{"compound": "CaFe2O4-type strontium yttrium oxide", "system": "Mg incorporated on the Y sublattice", "method": "the study of a defect (r2SCAN, against HSE06's band edges, with one trapped carrier's self-interaction removed)", "defect formation energy at mid-gap under the most favorable growth conditions [eV]": 0.33}
{"compound": "Ruddlesden–Popper TiPrNaO₄", "method": "hybrid DFT (HSE06)", "remark": "4f levels left out", "calculated VBM–CBM gap [eV]": 4.28}
{"compound": "Ba₄Nb₂₅O₄₀ (barium niobium oxide)", "space_group": "P2/m", "method": "DFT (r2SCAN)", "calculated VBM–CBM gap [eV]": 0.00}
{"compound": "Ti₃ZrCa₄Ge₄O₂₀", "space_group": "P1̄", "system": "As incorporated on the Ge sublattice", "method": "the study of a defect in HSE06 (with r2SCAN's lattice and size correction)", "defect acceptor ionization energy EA − EV calculated with HSE06 [eV]": 3.75, "HSE06 trap depth of the deepest defect level, relative to the nearest band edge [eV]": 0.93, "HSE06 depth of the As donor level below the CBM [eV]": 0.93}